Computed values

| crystal | case | functional | remark | calculated widest gap near the Fermi level [eV] |
|---|---|---|---|---|
| zircon-type BiO4V | vanadium-site cobalt (Co_V), 1 of 6 replaced | HSE06 | doubtful | 1.049 |